Simulation summary

Q: What does r2SCAN+rVV10 give for a free-standing (110) film of 6 cation layers cut from rutile (P42/mnm) SnO2 (2×1 cell, bare, doped with 2 Ga for Sn and 1 O vacancy per 43 Å² cell, dopants in the outermost cation layer) (remark: not checked against measurements)?
A: The site-averaged gallium effective coordination number is 3.9, the average bond length around gallium is 1.895 Å, the average q_Bader(Ga) is 1.90 e, the Ga–Ga nearest-neighbour separation is 2.81 Å, the minimum distance between Ga and the oxygen vacancy is 2.36 Å and the mean Δ(bond vector) far from dopants is 0.01 Å.

Task: estimate the r2SCAN+rVV10 result for the 7-cation-layer free-standing (0001) slab of hexagonal wurtzite ZnO (P63mc) (2×2 cell, with 2 × (OH⁻ added on the positive face and H⁺ added on the negative face), doped with 1 Ga for Zn and 1 N for O per 36 Å² cell, dopants in the outermost cation layer at the polarization's negative face) (remark: not checked against measurements).
Answer: site-averaged gallium effective coordination number 4.0, average bond length around gallium 1.875 Å, average q_Bader(Ga) 1.82 e, mean number of cations bound to NH 3, mean bond length of NH 1.93 Å and mean Bader charge of NH -1.05 e